Computed values

formula	space group	case	theory	remark	result
amorphous Ga-Zn mixed oxide with a molar Ga-to-Zn ratio of 1:2	-	O atom (neighbours Ga at 1.89 Å (which has 4 O), Zn at 2.00 Å (4 O), Zn at 2.04 Å (3 O), Zn at 2.11 Å (5 O); 2.8 Å from the defect) at an O vacancy (charge +2; the missing O was bonded to 1 Ga and 3 Zn; nearest metals Zn at 2.1 Å, Zn at 2.3 Å, Zn at 2.5 Å, Ga at 3.1 Å and Zn at 3.3 Å)	r²SCAN ΔSCF	not checked against measurements; a learned potential made the glass; includes a lasting rearrangement of the glass; without the cell's charged background, about 0.2 eV higher per unit of positive charge	O 1s binding energy relative to the average for oxygen in the defect-free film 0.18 eV
amorphous In-Ga mixed oxide with a molar In-to-Ga ratio of 1:1	-	O atom (bonded to 2 In and 1 Ga at 1.93 to 2.17 Å), quenched, defect-free, sample ID 7	r²SCAN with semicore states	such values missed their lab check; a learned potential made the glass	oxygen-17 quadrupolar coupling C_Q 6.02 MHz
the reaction 5 MoH2Cp2(g) + 3 SiCl4(g) + 28/3 H2(g) → Mo5Si3(s) + 50/3 CH3CCH(g) + 12 HCl(g)	-	-	CCSD(T) with measured sublimation enthalpies and rev-vdW-DF2's formation energy of the solid	-	ΔH(298 K) of reaction 23.46 eV
(V_N + 2H) defect near the interface of Al<sub>2</sub>O<sub>3</sub> with the GaN(0001) substrate	-	1.5 Å deep in GaN, interface 1, Ga-face (0001) GaN/Al<sub>2</sub>O<sub>3</sub>	hybrid DFT (HSE06)	one site in one model	total spin magnetisation in charge state +2 1 μB; Hirshfeld spin population of the most spin-polarized atom, Ga, charge state +2 0.27 μB
cubic BAs	F-43m	Ge_As substitutional defect at a 90° Shockley partial with As core, Burgers vector 1/6⟨112⟩, line along ⟨110⟩, glide plane (111), core structure: glide set, with the double-period reconstruction, one defect per 13.5 Å of line	DFT (r2SCAN)	-	nearest-neighbour distance of Ge in the bulk, charge state -1 2.07 Å; Lowdin charge of Ge, bulk defect in charge state -1 0.41 e
α-Al<sub>2</sub>O<sub>3</sub>	R-3c	native aluminum interstitial (Al<sub>i</sub>), net spin moment: 0 μB for charge +1, 1 μB for charge 0, metastable defect configuration for charge +1	DFT (r2SCAN)	-	mass-weighted displacement ΔQ between charge states +1 and 0 2.83 amu^½ Å; maximum atomic displacement between charge states +1 and 0 0.44 Å
Cl-covered GaN(0001), θ = 0.75 per top Ga atom	-	one impact of a neutral 5 eV H atom, perpendicular incidence, aimed 0.1 Å off the highest Ga atom, path 1.78 Å from Cl (1.8 Å above the top) and 1.85 Å from Cl (1.8 Å above the top), substrate at 0 K, depths from the host's highest atom, positive downward, negative above	r²SCAN molecular dynamics	one trajectory, not a mean	E<sub>kin</sub>,proj(t = 0.3 fs) 5.03 eV; E<sub>kin</sub>,proj(t = 2.3 fs) 4.98 eV; E<sub>kin</sub>,proj(t = 4.4 fs) 4.74 eV; E<sub>kin</sub>,proj(t = 6.5 fs) 4.32 eV; E<sub>kin</sub>,proj(t = 8.7 fs) 4.64 eV; E<sub>kin</sub>,proj(t = 11.4 fs) 0.22 eV
ZB InP	-	substitutional nitrogen on the phosphorus site neighboring a missing indium atom (N<sub>P</sub>–V<sub>In</sub>), charge -2, spin 1/2, about Cs symmetry, nucleus: In with 4 P at 2.53 to 2.60 Å, 6.37 Å from the atom with the most spin, mean of 2 alike	PBEsol on HSE06 geometries	-	∫(ρ↑ − ρ↓) dV over the atom's Voronoi cell 0.009 electrons